Computed values

Task: estimate the DFT-r2SCAN result for rhombohedral AlCo [R-3m] (remark: doubtful: it includes the strain energy of another functional's geometry).
Answer: energy relative to the P2/m structure 193.0 meV/atom